Simulation summary

Calculations on a Si atom (bonded to 1 H at 1.50 Å and 3 O at 1.61 to 1.63 Å; bonded to the added H; 1.1 Å into the amorphous SiO2 from the interface) at interstitial H (charge -1; 0.5 Å into the amorphous SiO2 from the interface) in a stack of m-phase HfO2(001) on an amorphous SiO2 layer with PBEsol ΔSCF on HSE06 geometries (remark: atoms' shifts narrowly missed their lab check; one small model of the interface; the frozen core made Si's shifts 12% too large in test molecules) yield a defect-induced shift in the Si 2p binding energy of the same atom of -0.80 eV, a contribution of initial-state effects to the silicon 2p XPS shift compared with the same atom without the defect of -0.69 eV and a final-state contribution to the Si 2p core-level shift relative to the same atom without the defect of -0.11 eV. Calculations on a Si atom (bonded to 4 O at 1.59 to 1.65 Å; 4.0 Å from the defect's centre; 2.2 Å into the amorphous SiO2 from the interface) at an O dangling bond (backed by one Si) (charge +1; 4.2 Å into the amorphous SiO2 from the interface) in a stack of SiO2 on Si(111) with r²SCAN ΔSCF on HSE06 geometries (remark: atoms' shifts narrowly missed their lab check; one small model of the interface; atoms move off their sites; the defect has rebonded away from its first site; a final state kept from drawing electrons into an empty level; the frozen core made Si's shifts 12% too large in test molecules; not converged with the cell's size) yield a defect-induced shift in the Si 2p binding energy of the same atom of 0.40 eV. With r²SCAN ΔSCF, we obtain for a Si atom (bonded to 3 O at 1.65 to 1.70 Å and 2 W at 2.61 to 3.08 Å; 1.1 Å from the defect's centre; 2.4 Å into the amorphous SiO2 from the electrode's outer plane) at an O vacancy (1.7 Å into the amorphous SiO2 from the electrode's outer plane) in a stack of amorphous SiO2 between W(110) electrodes with 1.8 more O per nm² (remark: atoms' shifts narrowly missed their lab check; one small model of the interface; the stack has a lower, rebuilt form; the shift's zero is unsure by a few tenths of an eV; the frozen core made Si's shifts 12% too large in test molecules) a Si 2p XPS peak shift toward higher binding energy relative to the mean line of defect-free a-SiO2 at 3–5.5 Å from the metal of -1.50 eV. Calculations on a Si atom (bonded to 1 O at 1.87 Å and 3 Si at 2.34 to 2.38 Å; 2.5 Å from the defect's centre; 0.8 Å into the Si0.75Ge0.25 from the interface) at interstitial H (charge +1; 1.2 Å into the amorphous SiO2 from the interface) in a stack of SiO2 on strained Si0.75Ge0.25(110) lattice-matched in plane to Si with PBEsol ΔSCF on HSE06 geometries (remark: atoms' shifts narrowly missed their lab check; one small model of the interface; the frozen core made Si's shifts 12% too large in test molecules) yield a defect-induced shift in the Si 2p binding energy of the same atom of 0.62 eV, a contribution of initial-state effects to the silicon 2p XPS shift compared with the same atom without the defect of 0.89 eV and a final-state contribution to the Si 2p core-level shift relative to the same atom without the defect of -0.27 eV. Calculations on a Si atom (bonded to 3 N at 1.72 to 1.86 Å and 1 Si at 2.46 Å; 3.5 Å from the defect's centre; 0.3 Å into the amorphous Si3N4 from the interface) at interstitial H (charge +1; 0.4 Å into the Si from the interface) in a stack of Si3N4/Si(001) with r²SCAN ΔSCF on HSE06 geometries (remark: atoms' shifts narrowly missed their lab check; one small model of the interface; the frozen core made Si's shifts 12% too large in test molecules) yield a defect-induced shift in the Si 2p binding energy of the same atom of 0.35 eV. Calculations on a Si atom (bonded to 1 H at 1.83 Å and 4 C at 1.89 to 1.94 Å; bonded to the added H; 3.8 Å into the 4H-SiC from the interface) at interstitial H (charge -1; 3.7 Å into the 4H-SiC from the interface) in a stack of nitrided SiO2 film on a 4H-SiC(11-20) substrate with HSE06 ΔSCF (remark: atoms' shifts narrowly missed their lab check; one small model of the interface; the frozen core made Si's shifts 12% too large in test molecules) yield a defect-induced shift in the Si 2p binding energy of the same atom of -0.60 eV. With r²SCAN ΔSCF on HSE06 geometries, we obtain for a Si atom (bonded to 4 N at 1.64 to 1.81 Å; 1.6 Å from the defect's centre; 4.3 Å into the amorphous Si3N4 from the interface at the N face (000-1) of Al0.25Ga0.75N) at an N dangling bond (backed by two Si) (charge -1; 3.5 Å into the amorphous Si3N4 from the interface at the N face (000-1) of Al0.25Ga0.75N) in a stack of Si3N4 on the polar faces of Al0.25Ga0.75N (remark: atoms' shifts narrowly missed their lab check; one small model of the interface; the frozen core made Si's shifts 12% too large in test molecules) a Si 2p binding energy shift relative to the average inside the defect-free amorphous Si3N4 of -1.04 eV. With PBEsol ΔSCF on HSE06 geometries, we obtain for a Si atom (bonded to 2 O at 1.58 to 1.64 Å and 2 N at 1.74 to 1.77 Å; bonded to the added O; 2.0 Å into the amorphous Si4O5N2 from the interface) at a Si dangling bond (backed by two N and one O) with added O (charge -1; 2.7 Å into the amorphous Si4O5N2 from the interface) in a stack of Si4O5N2/Si(001) (remark: atoms' shifts narrowly missed their lab check; one small model of the interface; the frozen core made Si's shifts 12% too large in test molecules; includes this model's interface dipole) a ΔEB(Si 2p) referenced to the mean EB inside the Si without the defect of 2.07 eV, a Si 2p ΔBE (initial-state part, ref. mean BE inside the Si without the defect) of 0.43 eV and a final-state shift ΔEFS(Si 2p) from the mean line inside defect-free Si of 1.64 eV. With HSE06 ΔSCF, we obtain for a Si atom (bonded to 4 O at 1.60 to 1.68 Å; 2.2 Å from the defect's centre; 1.0 Å into the amorphous SiO2 from the SiO2/Hf0.5Zr0.5O2 interface nearest the channel's lower face) at interstitial H (charge +1; 1.0 Å into the amorphous Hf0.5Zr0.5O2 from the SiO2/Hf0.5Zr0.5O2 interface nearest the channel's lower face) in a stack of Hf0.5Zr0.5O2/SiO2/Si(001) (remark: atoms' shifts narrowly missed their lab check; one small model of the interface; the frozen core made Si's shifts 12% too large in test molecules; includes this model's interface dipole) a ΔEB(Si 2p) referenced to the mean EB inside the Si without the defect of 4.99 eV. With HSE06 ΔSCF, we obtain for a Si atom (bonded to 2 O at 1.62 to 1.63 Å and 2 Ge at 2.36 Å; bonded to the added O; 0.4 Å into the Si0.75Ge0.25 from the Si0.75Ge0.25/SiO2 interface at the channel's lower face) at a Si dangling bond (backed by two Ge and one O) with added OH (charge 0; 0.4 Å into the amorphous SiO2 from the Si0.75Ge0.25/SiO2 interface at the channel's lower face) in a stack of HfO2/SiO2 on Si0.75Ge0.25(001) strained to Si (remark: atoms' shifts narrowly missed their lab check; one small model of the interface; the alloy is an ordered stand-in; the frozen core made Si's shifts 12% too large in test molecules) a ΔBE(Si 2p) vs. the interior average of defect-free Si0.75Ge0.25 of 1.55 eV. Calculations on a Si atom (bonded to 3 N at 1.74 to 1.77 Å and 1 Se at 2.19 Å; bonded to the added Se; 6.0 Å into the amorphous Si3N4 from the other interface) at an N dangling bond (backed by two Si) with Se in place of the N (charge 0; 5.6 Å into the amorphous Si3N4 from the interface) in a stack of SiO2 on Si3N4 with PBEsol ΔSCF on HSE06 geometries (remark: atoms' shifts narrowly missed their lab check; one small model of the interface; the frozen core made Si's shifts 12% too large in test molecules) yield a Si 2p binding energy shift relative to the average inside the defect-free amorphous Si3N4 of 0.12 eV, an initial-state term of the Si 2p XPS chemical shift, measured from the mean peak position within the amorphous Si3N4 layer of the model without the defect of 0.38 eV and a Si 2p final-state shift, referenced to the mean peak position in the interior of the pristine amorphous Si3N4 of -0.26 eV. With r²SCAN ΔSCF on HSE06 geometries, we obtain for a Si atom (bonded to 4 O at 1.62 to 1.65 Å; 2.8 Å from the defect's centre; 1.1 Å into the amorphous SiO2 from the interface) at an O vacancy with added H (charge +1; 1.0 Å into the amorphous InGaZnO4 from the interface) in a stack of amorphous SiO2 on amorphous InGaZnO4 (model 2) (remark: atoms' shifts narrowly missed their lab check; one small model of the interface; includes a wider rearrangement of the stack; the frozen core made Si's shifts 12% too large in test molecules) a Si 2p binding energy shift relative to the average inside the defect-free amorphous SiO2 of 0.58 eV. Calculations on a Si atom (bonded to 3 O at 1.66 to 1.74 Å and 1 Ti at 2.78 Å; 1.2 Å from the defect's centre; 2.6 Å into the amorphous SiO2 from the electrode's outer plane) at an O vacancy (1.9 Å into the amorphous SiO2 from the electrode's outer plane) in a stack of a-SiO2 between two TiN(001) contacts (1.7 extra O/nm²) with r²SCAN ΔSCF (remark: atoms' shifts narrowly missed their lab check; one small model of the interface; the frozen core made Si's shifts 12% too large in test molecules) yield a defect-induced shift in the Si 2p binding energy of the same atom of -1.48 eV. With r²SCAN ΔSCF, we obtain for a pair made of lithium in an interstitial position and a substitutional platinum atom in silicon (charge +1, atom: Si with 1 Pt at 2.36 Å, 3 Si at 2.38 Å and 1 Li at 2.68 Å, 2.4 Å from the defect) (remark: such values missed their lab check; the ground state's spin is unsure; one k-point can split like atoms by about 0.3 eV; the frozen core may make Si's shifts 10 to 20% too large; less sure, as charge may have moved towards the hole) a binding-energy shift of the Si 2p photoemission peak from its position in the defect-free material of 0.43 eV and a screening contribution to the Si 2p binding-energy shift with respect to the pristine crystal of -0.22 eV. Calculations on a Si atom (bonded to 1 O at 1.67 Å, 1 N at 1.71 Å and 2 Si at 2.30 to 2.32 Å; bonded to the added N; 0.7 Å into the Si from the Si/SiO2 interface at the channel's upper face) at a Si dangling bond (backed by two Si and one O) with added NH2 (charge 0; 0.2 Å into the amorphous SiO2 from the Si/SiO2 interface at the channel's upper face) in a stack of HfO2/SiO2/Si(001) with HSE06 ΔSCF (remark: atoms' shifts narrowly missed their lab check; one small model of the interface; the frozen core made Si's shifts 12% too large in test molecules) yield a defect-induced shift in the Si 2p binding energy of the same atom of 0.14 eV. Calculations on Si on Hf's site next to interstitial Li in monoclinic HfO2 (space group P21/c) (charge -1, atom: Si with 3 O at 1.71 to 1.77 Å and 1 Li at 2.21 Å, part of the defect) with PBEsol ΔSCF on r²SCAN geometries (remark: such values missed their lab check; the frozen core may make Si's shifts 10 to 20% too large) yield a Si 2p core-level binding energy shift relative to substitutional Si on the Hf site in charge state 0 of -2.91 eV. With HSE06 ΔSCF on r²SCAN geometries, we obtain for interstitial Rh in 4H-SiC (space group P63mc) (4H polytype, charge -1, atom: Si with 4 C at 1.76 to 1.89 Å, 3.8 Å from the defect) (remark: such values missed their lab check; the frozen core may make Si's shifts 10 to 20% too large) a Si 2p XPS chemical shift vs. the equivalent site in the defect-free crystal of -0.72 eV and a Si 2p core-level shift with respect to the site-averaged pristine bulk value of -0.70 eV. Calculations on a Si atom (bonded to 1 H at 1.57 Å, 2 O at 1.61 to 1.67 Å and 1 Zr at 2.83 Å; bonded to the added H; 0.2 Å into the amorphous SiO2 from the interface) at an O vacancy with added H (charge -1; 0.3 Å into the amorphous SiO2 from the interface) in a stack of orthorhombic Hf0.5Zr0.5O2(100) on amorphous SiO2 with PBEsol ΔSCF on HSE06 geometries (remark: atoms' shifts narrowly missed their lab check; one small model of the interface; the alloy is an ordered stand-in; atoms move off their sites; the frozen core made Si's shifts 12% too large in test molecules) yield a Si 2p binding energy shift relative to the average inside the defect-free amorphous SiO2 of -2.23 eV, an initial-state term of the Si 2p XPS chemical shift, measured from the mean peak position within the amorphous SiO2 layer of the model without the defect of -1.06 eV and a Si 2p final-state shift, referenced to the mean peak position in the interior of the pristine amorphous SiO2 of -1.17 eV. With HSE06 ΔSCF, we obtain for a Si atom (bonded to 3 O at 1.63 to 1.65 Å and 1 Si at 2.41 Å; 1.5 Å from the defect's centre; 1.3 Å into the amorphous SiO2 from the interface) at an O vacancy (charge 0; 2.7 Å into the amorphous SiO2 from the interface) in a stack of SiO2 on strained Si0.5Ge0.5(001) lattice-matched in plane to Si (remark: atoms' shifts narrowly missed their lab check; one small model of the interface; the alloy is an ordered stand-in; the frozen core made Si's shifts 12% too large in test molecules; includes this model's interface dipole) a ΔBE(Si 2p) vs. the interior average of defect-free Si0.5Ge0.5 of 3.12 eV. With r²SCAN ΔSCF, we obtain for a pair made of a silicon dopant on a germanium site and a silicon dopant on a germanium site in rutile germania (charge 0, atom: Si with 6 O at 1.79 to 1.88 Å, part of the defect) (remark: such values missed their lab check; the frozen core may make Si's shifts 10 to 20% too large) a Si 2p core-level binding energy shift relative to substitutional Si on the Ge site in charge state 0 of 0.03 eV, a Si 2p BE shift due to initial-state effects, relative to the Si-on-Ge defect at q = 0 of 0.03 eV and a final-state contribution to the Si 2p core-level shift relative to Si on the Ge site in charge state 0 of 0.00 eV. With r²SCAN ΔSCF, we obtain for Si on Hf's site next to W on Hf's site in HfZrO4 (space group Pc) (polar orthorhombic phase, Hf and Zr in alternate (001) planes, charge +2, atom: Si with 4 O at 1.65 to 1.69 Å, part of the defect) (remark: such values missed their lab check; the frozen core may make Si's shifts 10 to 20% too large) a Si 2p core-level binding energy shift relative to substitutional Si on the Hf site in charge state 0 of 0.03 eV, a Si 2p BE shift due to initial-state effects, relative to the Si-on-Hf defect at q = 0 of 0.12 eV and a final-state contribution to the Si 2p core-level shift relative to Si on the Hf site in charge state 0 of -0.09 eV. Calculations on a Si atom (bonded to 4 O at 1.58 to 1.69 Å; 2.3 Å from the defect's centre; 2.4 Å into the amorphous SiO2 from the interface at the N face (000-1) of GaN) at interstitial H (charge +1; 3.4 Å into the amorphous SiO2 from the interface at the N face (000-1) of GaN) in a stack of SiO2 on polar GaN surfaces with HSE06 ΔSCF (remark: atoms' shifts narrowly missed their lab check; one small model of the interface; the frozen core made Si's shifts 12% too large in test molecules) yield a Si 2p binding energy shift relative to the average inside the defect-free amorphous SiO2 of 0.74 eV. Calculations on Ca on Zr's site next to Si on Zr's site in monoclinic ZrO2 (space group P21/c) (charge -2, atom: Si with 4 O at 1.62 to 1.70 Å, part of the defect) with PBEsol ΔSCF on r²SCAN geometries (remark: such values missed their lab check; the frozen core may make Si's shifts 10 to 20% too large) yield a Si 2p core-level binding energy shift relative to substitutional Si on the Zr site in charge state 0 of -0.62 eV. Calculations on a pair made of a silicon dopant on a lanthanum site and a fluorine dopant on an oxygen site in hexagonal lanthana (space group P-3m1, #164) (charge 0, on the O site with 4 La at 2.37 to 2.45 Å, atom: Si with 3 O at 1.72 to 1.82 Å, part of the defect) with HSE06 ΔSCF on r²SCAN geometries (remark: such values missed their lab check; the frozen core may make Si's shifts 10 to 20% too large) yield a Si 2p core-level binding energy shift relative to substitutional Si on the La site in charge state +1 of -1.56 eV. With r²SCAN ΔSCF on HSE06 geometries, we obtain for a Si atom (bonded to 3 O at 1.61 to 1.65 Å and 1 Si at 2.58 Å; 1.4 Å from the defect's centre; 3.4 Å into the amorphous SiO2 from the interface) at an O vacancy (charge 0; 3.1 Å into the amorphous SiO2 from the interface) in a stack of a-ZrO2/a-SiO2 stack (remark: atoms' shifts narrowly missed their lab check; one small model of the interface; the frozen core made Si's shifts 12% too large in test molecules) a defect-induced shift in the Si 2p binding energy of the same atom of -0.65 eV. With r²SCAN ΔSCF on HSE06 geometries, we obtain for a Si atom (bonded to 3 Si at 2.31 to 2.36 Å and 1 Sb at 2.62 Å; bonded to the added Sb; 2.0 Å into the Si from the interface) at a Si dangling bond (backed by two Si and one O) with Sb in place of the Si (charge 0; 0.1 Å into the Si from the interface) in a stack of HfO2/Si(001) (remark: atoms' shifts narrowly missed their lab check; one small model of the interface; the frozen core made Si's shifts 12% too large in test molecules) a ΔEB(Si 2p) referenced to the mean EB inside the Si without the defect of -0.02 eV. With r²SCAN ΔSCF, we obtain for a pair made of a boron vacancy defect and a silicon dopant on a boron site in hexagonal boron nitride (at the measured lattice, charge -2, atom: Si with 4 N at 1.64 to 1.92 Å, part of the defect) (remark: such values missed their lab check; the frozen core may make Si's shifts 10 to 20% too large) a Si 2p core-level binding energy shift relative to substitutional Si on the B site in charge state +1 of -2.70 eV, a Si 2p BE shift due to initial-state effects, relative to the Si-on-B defect at q = +1 of -2.65 eV and a final-state contribution to the Si 2p core-level shift relative to Si on the B site in charge state +1 of -0.05 eV. Calculations on a Si atom (bonded to 2 Si at 2.37 to 2.50 Å and 1 Ge at 2.42 Å; 2.0 Å from the defect's centre; 2.1 Å into the Si0.5Ge0.5 from the interface) at a Ge vacancy (charge -1; spin moment 1 μB; 3.5 Å into the Si0.5Ge0.5 from the interface) in a stack of coherently strained Si0.5Ge0.5 on (001) silicon with PBEsol ΔSCF on HSE06 geometries (remark: atoms' shifts narrowly missed their lab check; one small model of the interface; the mean of any spin-split line; includes a move of the unpaired electrons, which photoemission may not show; the frozen core made Si's shifts 12% too large in test molecules) yield a ΔBE(Si 2p) vs. the interior average of defect-free Si0.5Ge0.5 of -0.15 eV. Calculations on a Si atom (bonded to 1 O at 1.65 Å and 3 Si at 2.38 to 2.49 Å; 1.3 Å from the defect's centre; 0.4 Å into the Si from the Si/SiO2 interface at the channel's upper face) at an O vacancy (charge 0; 0.1 Å into the amorphous SiO2 from the Si/SiO2 interface at the channel's upper face) in a stack of ZrO2/SiO2/Si(001) with HSE06 ΔSCF (remark: atoms' shifts narrowly missed their lab check; one small model of the interface; the frozen core made Si's shifts 12% too large in test molecules) yield a defect-induced shift in the Si 2p binding energy of the same atom of -0.61 eV.